At the HSE06 level, tetragonal LuCuIn3 intermetallic [#107] (remark: doubtful: it includes the strain energy of another functional's geometry) shows an energy of formation of -0.23 eV per atom.